DFT results

Within r²SCAN with HSE06 band edges, S vacancy in MgAl2S4 (Pnma) (site 8d at 0.16 0.5 0.24) (remark: further charges may be stable) is found to have a number of unpaired electrons per defect of charge +2 of 0.00, a number of unpaired electrons per defect of charge 0 of 0.00 and a number of unpaired electrons per defect of charge -1 of 1.

S substituting for O (S_O) in B-type Y2O3 (site 2a at 0 0 0) was studied in r²SCAN with HSE06 band edges (remark: further charges may be stable), where its number of unpaired electrons per defect of charge +4 equals 0.00, its number of unpaired electrons per defect of charge 0 equals 0.00, its number of unpaired electrons per defect of charge -1 equals 1 and its number of unpaired electrons per defect of charge -2 equals 0.00.

Ge substituting for P (Ge_P) in CaP (P-62m, No. 189) (site 4h at 1/3 2/3 0.2) was studied in r²SCAN with HSE06 band edges, where its number of unpaired electrons per defect of charge +1 equals 2, its number of unpaired electrons per defect of charge 0 equals 1 and its number of unpaired electrons per defect of charge -1 equals 0.00.

Within r²SCAN with HSE06 band edges, La on Ba's site in BaSi2O2N2 (Pbcn) (remark: further charges may be stable) is found to have a number of unpaired electrons per defect of charge +1 of 0.00 and a number of unpaired electrons per defect of charge 0 of 1.

Te vacancy in AgMg2InTe4 (I-42m) was studied in r²SCAN+rVV10 with HSE06 band edges, where its number of unpaired electrons per defect of charge +2 equals 0.00, its number of unpaired electrons per defect of charge 0 equals 0.00 and its number of unpaired electrons per defect of charge -1 equals 1.

Within r²SCAN+rVV10 with HSE06 band edges, Li substituting for Zn (Li_Zn) in CsErZnSe3 (Cmcm, No. 63) (remark: further charges may be stable) is found to have a number of unpaired electrons per defect of charge 0 of 1 and a number of unpaired electrons per defect of charge -1 of 0.00.

A Sr vacancy (V_Sr) in tetragonal perovskite SrHfO3 was studied in r²SCAN with HSE06 band edges (remark: The perfect crystal gains by a distortion that a defect or a carrier set off in another calculation, so it is probably unstable at 0 K, and these numbers are for the undistorted form), where its number of unpaired electrons per defect of charge +2 equals 0.00, its number of unpaired electrons per defect of charge -1 equals 1 and its number of unpaired electrons per defect of charge -2 equals 0.00.

The O self-interstitial (O_i) in Li8PbO6 (R-3, No. 148) was studied in r²SCAN with HSE06 band edges, where its number of unpaired electrons per defect of charge +2 equals 2, its number of unpaired electrons per defect of charge +1 equals 1, its number of unpaired electrons per defect of charge 0 equals 0.00 and its number of unpaired electrons per defect of charge -2 equals 0.00.

F substituting for O (F_O) in Mg6SnO8 (Fm-3m, No. 225) (site 24e at 0.24 0 0) was studied in r²SCAN with HSE06 band edges (remark: further charges may be stable; The perfect crystal gains by a distortion that a defect or a carrier set off in another calculation, so it is probably unstable at 0 K, and these numbers are for the undistorted form), where its number of unpaired electrons per defect of charge +1 equals 0.00 and its number of unpaired electrons per defect of charge 0 equals 1.

The H interstitial (H_i) in orthorhombic As2O5 was studied in r²SCAN with HSE06 band edges (remark: further charges may be stable), where its number of unpaired electrons per defect of charge +1 equals 0.00 and its number of unpaired electrons per defect of charge 0 equals 1.

La substituting for Ba (La_Ba) in BaSnS3 (Pnma, No. 62) was studied in r²SCAN+rVV10 with HSE06 band edges (remark: further charges may be stable), where its number of unpaired electrons per defect of charge +1 equals 0.00 and its number of unpaired electrons per defect of charge 0 equals 1.

Within r²SCAN with HSE06 band edges, Ca on V's site in Ca2VO4Cl (Pbcm) is found to have a number of unpaired electrons per defect of charge +3 of 0.00, a number of unpaired electrons per defect of charge +2 of 1, a number of unpaired electrons per defect of charge +1 of 0.00, a number of unpaired electrons per defect of charge 0 of 1, a number of unpaired electrons per defect of charge -2 of 1 and a number of unpaired electrons per defect of charge -3 of 0.00.

Within r²SCAN with HSE06 band edges, Ni substituting for Cu (Ni_Cu) in CuBO2 (I-42d, No. 122) is found to have a number of unpaired electrons per defect of charge +1 of 2 and a number of unpaired electrons per defect of charge 0 of 1.

Nb on Ti's site in TiGe2O6 (C2/c) was studied in r²SCAN with HSE06 band edges, where its number of unpaired electrons per defect of charge +1 equals 0.00 and its number of unpaired electrons per defect of charge 0 equals 1.

Within r²SCAN+rVV10 with HSE06 band edges, Li substituting for Sr (Li_Sr) in ordered Sr0.5Ca0.5Se (P4/nmm, No. 129) (remark: further charges may be stable) is found to have a number of unpaired electrons per defect of charge 0 of 1 and a number of unpaired electrons per defect of charge -1 of 0.00.

Within r²SCAN with HSE06 band edges, Cr substituting for Zn (Cr_Zn) in ordered Cd0.2Zn0.8Se (R3m, No. 160) (site 3a at 0 0 0.8) (remark: further charges may be stable) is found to have a number of unpaired electrons per defect of charge +1 of 3, a number of unpaired electrons per defect of charge 0 of 4 and a number of unpaired electrons per defect of charge -1 of 5.